* the reaction Rh(CH2CHCH2)(CO)2(g) + 7/2 O3(g) → Rh(s) + 5 CO2(g) + 5/2 H2O(g): ωB97M-V with measured sublimation enthalpies (remark: this method missed its lab check) reaction enthalpy ΔH at T = 298 K -31.12 eV
* reaction Ir(EtCp)(chd)(g) + 3/2 O3(g) → Ir(s) + cyclo[C(CHCH3)CHCHCHCH](g) + C6H6(g) + 3/2 O2(g) + 3/2 H2O(g), chd: 1,3-cyclohexadiene: CCSD(T) with measured sublimation enthalpies reaction enthalpy ΔH at T = 298 K -5.17 eV
* the reaction Co(EtCp)2(g) + 14 H2O2(g) → Co(s) + 14 CO2(g) + 23 H2(g): ωB97M(2) with measured sublimation enthalpies (remark: the same calculation in ωB97M-V missed its lab check) reaction enthalpy ΔH at T = 298 K -38.15 eV
* reaction Ni(acac)2(g) + 6 HCOOH(g) → Ni(s) + 16 CO(g) + 13 H2(g), acac: acetylacetonate: CCSD(T) with measured sublimation enthalpies reaction enthalpy ΔH at T = 298 K 12.58 eV
* reaction Ru(hfac)2(CO)2(g) + 5/2 CH3OH(g) + 6 O2(g) → Ru(s) + 6 CO2(g) + 17/2 CO(g) + 12 HF(g), hfac: hexafluoroacetylacetonate: ωB97M(2) with measured sublimation enthalpies (remark: the same calculation in ωB97M-V missed its lab check) reaction enthalpy ΔH at T = 298 K -25.05 eV
* reaction ScCp2Cl(g) + 1/2 Si2H6(g) → ScSi(s) + 2 CpH(g) + HCl(g): ωB97M-V with measured sublimation enthalpies and rev-vdW-DF2's formation energy of the solid (remark: this method missed its lab check) reaction enthalpy ΔH at T = 298 K 2.37 eV
* reaction Rh(CH2CHCH2)3(g) + Al(CH3)3(g) → RhAl(s) + 5/2 CH3CHCH2(g) + 9/4 C2H4(g): ωB97M(2) with measured sublimation enthalpies and rev-vdW-DF2's formation energy of the solid (remark: the same calculation in ωB97M-V missed its lab check) reaction enthalpy ΔH at T = 298 K -2.00 eV
* reaction Ni(EtCp)2(g) + 1/2 Si2Cl6(g) + 1/2 H2(g) → NiSi(s) + 2 cyclo[C(CHCH3)CHCHCHCH](g) + 3 HCl(g): ωB97M-V with measured sublimation enthalpies and rev-vdW-DF2's formation energy of the solid (remark: this method missed its lab check) reaction enthalpy ΔH at T = 298 K 2.73 eV
* reaction MoH2Cp2(g) + 2/3 Si3H8(g) → MoSi2(s) + 2 CpH(g) + 8/3 H2(g): ωB97M(2) with measured sublimation enthalpies and rev-vdW-DF2's formation energy of the solid (remark: the same calculation in ωB97M-V missed its lab check) reaction enthalpy ΔH at T = 298 K -1.74 eV
* the reaction Mo(CH2CHCH2)Cp(CO)2(g) + 7 N2H4(g) → Mo(s) + CH3CHCH2(g) + 5 HCN(g) + 2 CO(g) + 9 NH3(g): CCSD(T) with measured sublimation enthalpies reaction enthalpy ΔH at T = 298 K -5.28 eV
* the reaction WF6(g) + 3/2 CH3OH(g) → W(s) + 3/2 CO(g) + 6 HF(g): CCSD(T) with measured sublimation enthalpies reaction enthalpy ΔH at T = 298 K 3.17 eV
* reaction 3 AlH3(N(CH3)3)(g) + 1/2 [Cu(Me-amd)]2(g) → CuAl2(s) + AlH2(Me-amd)(g) + 3 N(CH3)3(g) + 7/2 H2(g), Me-amd: N,N'-dimethylacetamidinate: CCSD(T) with measured sublimation enthalpies and rev-vdW-DF2's formation energy of the solid reaction enthalpy ΔH at T = 298 K -0.93 eV
* reaction Ta(CH3)3Cl2(g) + 35/4 SiH2Cl2(g) → TaSi2(s) + 15/4 SiCl4(g) + 3 SiH3CH3(g) + 2 H2(g) + 9/2 HCl(g): CCSD(T) with measured sublimation enthalpies and rev-vdW-DF2's formation energy of the solid reaction enthalpy ΔH at T = 298 K -0.41 eV
* overall reaction 5 Mo(C$_6$H$_6$)$_2$(g) + 1 Si$_3$H$_8$(g) ⟶ Mo$_5$Si$_3$(s) + 10 C$_6$H$_6$(g) + 4 H$_2$(g): ωB97M-V with measured sublimation enthalpies and rev-vdW-DF2's formation energy of the solid (remark: this method missed its lab check) reaction enthalpy ΔH at T = 298 K -14.65 eV
* reaction Ni(iPr-amd)2(g) + Al(CH3CH(CH2)CH3)3(g) → NiAl(s) + HiPr-amd(g) + 2 CH3C(CH2)CH3(g) + CH3CHCH2(g) + 2 CH3CCH(g) + CH3CN(g) + HCN(g) + 9/2 H2(g), HiPr-amd: N,N'-diisopropylacetamidine, iPr-amd: N,N'-diisopropylacetamidinate: ωB97M-V with measured sublimation enthalpies and rev-vdW-DF2's formation energy of the solid (remark: this method missed its lab check) reaction enthalpy ΔH at T = 298 K 7.13 eV
* reaction NiCp2(g) + 3 Al(N(CH3)2)3(g) → NiAl3(s) + 9 CH3NCH2(g) + 5 C2H2(g) + 9/2 H2(g): ωB97M-V with measured sublimation enthalpies and rev-vdW-DF2's formation energy of the solid (remark: this method missed its lab check) reaction enthalpy ΔH at T = 298 K 19.87 eV
* reaction Ti(C$_6$H$_6$)$_2$(gas) + 2 SiH$_3$Cl(gas) ⟶ TiSi$_2$(solid) + 2 C$_6$H$_6$(gas) + 2 H$_2$(gas) + 2 HCl(gas): ωB97M-V with measured sublimation enthalpies and rev-vdW-DF2's formation energy of the solid (remark: this method missed its lab check) reaction enthalpy ΔH at T = 298 K -1.29 eV
* reaction Cu(hfac)(cod)(g) + 1/2 N2H4(g) → Cu(s) + Hhfac(g) + cod(g) + 1/2 NHNH(g), Hhfac: hexafluoroacetylacetone (enol), cod: 1,5-cyclooctadiene, hfac: hexafluoroacetylacetonate: ωB97M(2) with measured sublimation enthalpies (remark: the same calculation in ωB97M-V missed its lab check) reaction enthalpy ΔH at T = 298 K 1.03 eV
* reaction 3 Mo(C6H6)2(g) + SiHCl3(g) + H2(g) → Mo3Si(s) + 6 C6H6(g) + 3 HCl(g): CCSD(T) with measured sublimation enthalpies and rev-vdW-DF2's formation energy of the solid reaction enthalpy ΔH at T = 298 K -4.05 eV
* reaction 2 Ni(iPr-dad)2(g) + 3 Al(CH3CH(CH2)CH3)3(g) → Ni2Al3(s) + 9 CH3C(CH2)CH3(g) + 8 CH3CCH(g) + 8 HCN(g) + 33/2 H2(g), iPr-dad: 1,4-diisopropyl-1,4-diazabutadiene: ωB97M-V with measured sublimation enthalpies and rev-vdW-DF2's formation energy of the solid (remark: this method missed its lab check) reaction enthalpy ΔH at T = 298 K 30.10 eV
* reaction 4 Al(CH3)3(g) + 1/2 [ScI3]2(g) → Al3Sc(s) + AlI3(g) + 6 C2H6(g): CCSD(T) with measured sublimation enthalpies and rev-vdW-DF2's formation energy of the solid reaction enthalpy ΔH at T = 298 K -2.66 eV
* reaction Cu(hfac)(cod)(g) + 2 Al(CH3)3(g) → CuAl(s) + Al(hfac)(CH3)2(g) + 1/2 cod(g) + 1/2 cyclo[CHCHCHCHCHCHCHCH](g) + 1/2 C2H4(g) + 3 CH4(g), cod: 1,5-cyclooctadiene, hfac: hexafluoroacetylacetonate: ωB97M-V with measured sublimation enthalpies and rev-vdW-DF2's formation energy of the solid (remark: this method missed its lab check) reaction enthalpy ΔH at T = 298 K -2.49 eV
* reaction 2 Ni(iPr-dad)2(g) + SiCl4(g) → Ni2Si(s) + 2 iPr-dad(g) + 6 C2H4(g) + 4 HCN(g) + 4 HCl(g), iPr-dad: 1,4-diisopropyl-1,4-diazabutadiene: ωB97M-V with measured sublimation enthalpies and rev-vdW-DF2's formation energy of the solid (remark: this method missed its lab check) reaction enthalpy ΔH at T = 298 K 10.36 eV
* the reaction PtF6(g) + 3 CH3CH(CH3)OH(g) → Pt(s) + 3 CH3C(CH3)O(g) + 6 HF(g): ωB97M-V with measured sublimation enthalpies (remark: this method missed its lab check) reaction enthalpy ΔH at T = 298 K -9.43 eV